Within DFT-r2SCAN, Ni₄Y₃Si₄ in Immm, #71 is found to have a shear modulus G of 57 GPa and a tensile modulus of 149 GPa.
Y2Rh3Ir3B in R3m was studied in DFT-r2SCAN, where its shear modulus G equals 103 GPa and its tensile modulus equals 267 GPa.
Within DFT-r2SCAN, gamma-BeCu is found to have a shear modulus G of 81 GPa and a tensile modulus of 206 GPa.
Within DFT-r2SCAN, GaMoSb in P4/nmm, #129 is found to have a shear modulus G of 109 GPa and a tensile modulus of 264 GPa.
Nb₅Ti₃ in Im3̄m, #229 was studied in DFT-PBE, where its shear modulus G equals 21 GPa and its tensile modulus equals 61 GPa.
SnRu₄MnV₄ in R3̄m, #166 was studied in DFT-r2SCAN, where its shear modulus G equals 82 GPa and its tensile modulus equals 211 GPa.
Within DFT-r2SCAN, VAuS₂ in R3m, #160 is found to have a shear modulus G of 39 GPa and a tensile modulus of 100 GPa.
Within DFT-r2SCAN, EuLiS₂ in R3̄m, #166 is found to have a shear modulus G of 23 GPa and a tensile modulus of 59 GPa.
TaHfN₂ in P6₃/mmc, #194 was studied in DFT-r2SCAN, where its shear modulus G equals 147 GPa and its tensile modulus equals 381 GPa.
Within DFT-r2SCAN, LaBC₅ in Cmcm, #63 is found to have a shear modulus G of 78 GPa and a tensile modulus of 201 GPa.
Within DFT-PBE, Co₃HfB₂ in P6/mmm, #191 is found to have a shear modulus G of 158.5 GPa and a tensile modulus of 394 GPa.
AgSbCl in P3̄m1, #164 was studied in r²SCAN+rVV10, where its shear modulus G equals 6 GPa and its tensile modulus equals 18 GPa.